Computed values

LDA gives LaIrPb3 (I4mm) a density of states within about 0.2 eV of the Fermi level of 0.359 states/eV per atom.
r2SCAN predicts that ZrMoN2 (P-6m2) ((0001)-plane biaxial strain: +1%, cell clamped out of plane) has a density of states within about 0.2 eV of the Fermi level of 0.393 states/eV per atom, a mean Fermi velocity of 4.516 10⁵ m/s, an energy relative to the unstrained cell of 4.729 meV/atom and a mean in-plane stress, positive in tension of 5.796 GPa.
vdW-DF predicts that tungsten (Fm-3m) has a density of states within about 0.2 eV of the Fermi level of 1.329 states/eV per atom and a mean Fermi velocity of 4.632 10⁵ m/s.
PW91 gives NiCuAl2 (P4/mmm) ((001)-plane biaxial strain: +2.4%) a density of states within about 0.2 eV of the Fermi level of 0.263 states/eV per atom, a mean Fermi velocity of 8.701 10⁵ m/s, an energy relative to the unstrained cell of 5.854 meV/atom and a mean in-plane stress, positive in tension of 2.765 GPa.
PBEsol predicts that titanium nitride ((110)-plane biaxial strain: +3%, cell clamped out of plane) has a density of states within about 0.2 eV of the Fermi level of 0.440 states/eV per atom, a mean Fermi velocity of 6.783 10⁵ m/s, an energy relative to the unstrained cell of 34.77 meV/atom and a mean in-plane stress, positive in tension of 18.79 GPa.
PW91 predicts that Ba2AlPSe6 (P4/mmm) has a density of states within about 0.2 eV of the Fermi level of 0.616 states/eV per atom.
PBEsol predicts that a 2D form of CuFeCl4 (under an in-plane biaxial strain of +0.5%) has a density of states within about 0.2 eV of the Fermi level of 0.528 states/eV per atom, a spin polarisation near the Fermi level of -94.32 %, a largest spin moment on one atom of 3.616 μB, an energy relative to the unstrained cell of 0.013 meV/atom and a mean in-plane stress, positive in tension of 0.235 N/m.
PBEsol gives VNbO4 (Cmmm) (uniaxial [100] strain of -2.4%) a density of states within about 0.2 eV of the Fermi level of 0.662 states/eV per atom, a spin polarisation near the Fermi level of 85.78 %, a largest spin moment on one atom of 1.533 μB, an energy relative to the unstrained cell of 9.456 meV/atom and a uniaxial stress, positive in tension of -10.04 GPa.
PBE predicts that LaCuMo2O6 (P4/mmm) has a density of states within about 0.2 eV of the Fermi level of 0.426 states/eV per atom.
rev-vdW-DF2 gives NiAs-type PtSn (uniaxial [0001] strain of -1.5%) a density of states within about 0.2 eV of the Fermi level of 0.391 states/eV per atom, a mean Fermi velocity of 9.624 10⁵ m/s, an energy relative to the unstrained cell of 3.535 meV/atom and a uniaxial stress, positive in tension of -3.602 GPa.
PBE predicts that Co2Ag3Cu (P2/m) (at 1.5 GPa) has a density of states within about 0.2 eV of the Fermi level of 0.881 states/eV per atom, a spin polarisation near the Fermi level of -66.13 % and a largest spin moment on one atom of 1.732 μB.
vdW-DF-cx gives TiMoS2Se2 (P3m1) (remark: doubtful) a density of states within about 0.2 eV of the Fermi level of 0.220 states/eV per atom.